Simulation summary

(100)-oriented KNOF2 surface (#62), 3.4-Å-thick slab
functional: SevenNet-0 (machine-learned potential)
surface energy per unit area: 0.2 J m⁻²

LaTaN2O (#26)
functional: HSE06
unit-cell edge length a: 4.071 Å
cell length b: 5.667 Å
c-axis lattice parameter: 5.742 Å
ρ_calc: 9.124 g/cm^3
avg. NN distance rNN: 2.068 Å
minimum distance between any two atoms: 1.914 Å

Ba2Pt3Ga intermetallic (#25), Si dopant on a Ga site, substituted fraction x = 1/4
functional: LDA
remark: doubtful: it includes the strain energy of another functional's geometry
substitution energy: -0.4 eV

CBiO3 (#166), 2D slab, 1L
functional: HISS
calculated energy band gap: 3.7 eV

Ba2IrO4 (barium iridium oxide) (#139), Fe dopant on an Ir site, substituted fraction x = 1/5
functional: LDA
remark: doubtful
total spin moment per cell: 5.419 Bohr magnetons

AlB2-type WB2 (#191)
functional: MS2
density of states within about 0.4 eV of the Fermi energy: 0.454 states/eV per atom

chalcopyrite AgInSe2 (#122), Tl dopant on an In site, substituted fraction x = 1/8
functional: r²SCAN
unit-cell edge length a: 6.155 Å
c-axis lattice parameter: 11.91 Å
mean dopant–neighbour distance over the 4 closest atoms: 2.688 Å
relative change in volume per atom: 0.527 %

Cd3ZnSe2Te2 (#6), Al dopant on a Cd site (site 2 of 3), substituted fraction x = 1/12
functional: PBEsol
substitution energy: 0.7 eV

HfZrMo (I4mm)
functional: PBEsol
density of states within about 0.2 eV of the Fermi energy: 1.520 states/eV per atom
Fermi-surface average of vF: 3.012 10⁵ m/s

Ag2TeCl6 (#148), 2D slab, 1L
functional: PBEsol+D3(BJ)
electron affinity (EA): 4.7 eV

Be3SeS2 (#12)
functional: r²SCAN+D3(BJ)
remark: doubtful
electron band mass: 0.52 m₀

Y3Ge2 (yttrium germanide) (#127)
functional: PBEsol
average volume per atom: 24 Å³ per atom